First-principles data

At the PET-OMat-S (machine-learned potential) level, Al₆NP₅ [#25] (remark: without LO-TO splitting) shows a highest phonon wavenumber at q = 0 (without LO–TO splitting) of 623 cm⁻¹. At the PBEsol level, TiPd7 [I4/mmm] (-1.2% biaxial strain in the (100) plane) (remark: without LO-TO splitting) shows a highest phonon wavenumber at q = 0 (without LO–TO splitting) of 237 cm⁻¹. According to MACE-MPA-0 (machine-learned potential), Au₅Cu [#123] (remark: without LO-TO splitting) has a highest phonon wavenumber at q = 0 (without LO–TO splitting) of 179 cm⁻¹. According to r2SCAN+D3(BJ)-ATM, AgBC4N4 [P-43m] (remark: without LO-TO splitting) has a highest phonon wavenumber at q = 0 (without LO–TO splitting) of 2325 cm⁻¹. According to MACE-MPA-0 (machine-learned potential), CdSnO2 [I-42d] (remark: without LO-TO splitting) has a highest phonon wavenumber at q = 0 (without LO–TO splitting) of 312 cm⁻¹. According to PET-MAD-S 1.6+D3(BJ) (machine-learned potential), GeSi₄C₅ [#119] (remark: without LO-TO splitting) has a highest phonon wavenumber at q = 0 (without LO–TO splitting) of 912 cm⁻¹. According to PBEsol, In3Ga2AsSb4 [R3m] (-2.25% uniaxial strain along [0001]) (remark: without LO-TO splitting) has a highest phonon wavenumber at q = 0 (without LO–TO splitting) of 241 cm⁻¹. At the PBEsol level, Li₂MgSnS₄ [#10] (at the lattice parameters of Li₂MgSnSe₄) (remark: without LO-TO splitting) shows a highest phonon wavenumber at q = 0 (without LO–TO splitting) of 316 cm⁻¹. At the PET-MAD-S 1.6+D3(BJ) (machine-learned potential) level, potassium tetrathiophosphate [#217] (remark: without LO-TO splitting) shows a highest phonon wavenumber at q = 0 (without LO–TO splitting) of 504 cm⁻¹. At the r2SCAN level, Tl3TeBr [C2/m] (-3% biaxial strain in the (100) plane) (remark: without LO-TO splitting) shows a highest phonon wavenumber at q = 0 (without LO–TO splitting) of 106 cm⁻¹. According to r2SCAN, BeCd₄S₅ [#82] (under 0.5 GPa pressure) (remark: without LO-TO splitting) has a highest phonon wavenumber at q = 0 (without LO–TO splitting) of 486 cm⁻¹. According to HSE06, Ti₃Mn [#71] (under 1.5 GPa pressure) (remark: without LO-TO splitting) has a highest phonon wavenumber at q = 0 (without LO–TO splitting) of 304 cm⁻¹. At the PBEsol level, Ni3In [P63/mmc] (+1.5% biaxial strain in the (11-20) plane) (remark: without LO-TO splitting) shows a highest phonon wavenumber at q = 0 (without LO–TO splitting) of 263 cm⁻¹. According to MACE-MPA-0 (machine-learned potential), TaPd₅ [#65] (remark: without LO-TO splitting) has a highest phonon wavenumber at q = 0 (without LO–TO splitting) of 202 cm⁻¹. According to PBEsol, YAuTe2 [R-3m] (remark: without LO-TO splitting) has a highest phonon wavenumber at q = 0 (without LO–TO splitting) of 215 cm⁻¹. According to r2SCAN, InGaN₂ [#160] (remark: without LO-TO splitting) has a highest phonon wavenumber at q = 0 (without LO–TO splitting) of 701 cm⁻¹.